Computed values

* B1 Ga3 N4 (P6_3mc): PBEsol+D3(BJ) (remark: doubtful: it includes the strain energy of another functional's geometry) energy of mixing from GaN and BN in the P63mc structure 142.7 meV/atom